Calculated properties

## perovskite-phase SrTiO3 with Ca occupying 2 of the Sr sites and Zr occupying 2 of the Ti sites in 8 formula units, one quasirandom arrangement, vanishing stress tensor, sp. gr. P1, pseudocubic directions labeled so that a ≤ b ≤ c
PBEsol on r2SCAN+rVV10 geometries results
remark: not checked against measurements
mean Z*_aa(Ti): 6.50 e
bb component of the Born effective charge tensor averaged over Ti sites: 6.51 e
Born effective charge along c averaged over all Ti ions: 5.90 e
mean Z*_aa(Zr): 6.49 e
bb component of the Born effective charge tensor averaged over Zr sites: 6.48 e
Born effective charge along c averaged over all Zr ions: 5.95 e

## perovskite-phase BaTiO3 with 2 gadolinium substituted for barium and 1 barium vacancy for every 8 formula units, lowest-energy config. found, stress = 0, SG P4mm, pseudocubic a ≤ b ≤ c
PBEsol on r2SCAN+rVV10 geometries results
remark: not checked against measurements; functionals give different forms of the perovskite cell
mean Z*_aa(Ti): 6.54 e
bb component of the Born effective charge tensor averaged over Ti sites: 6.54 e
Born effective charge along c averaged over all Ti ions: 4.64 e
mean Z*_aa(O): -3.08 e
bb component of the Born effective charge tensor averaged over O sites: -3.08 e
Born effective charge along c averaged over all O ions: -2.49 e

## a (100) superlattice of anatase TiO2 and GeO2, 2 and 2 cation planes in turn, stress-free, space group Pmna, the ideal anatase cell's axes
PBEsol on r2SCAN+rVV10 geometries results
remark: not checked against measurements
mean Z*_aa(Ti): 5.17 e
bb component of the Born effective charge tensor averaged over Ti sites: 6.36 e
Born effective charge along c averaged over all Ti ions: 5.46 e
mean Z*_aa(Ge): 5.05 e
bb component of the Born effective charge tensor averaged over Ge sites: 4.31 e
Born effective charge along c averaged over all Ge ions: 4.18 e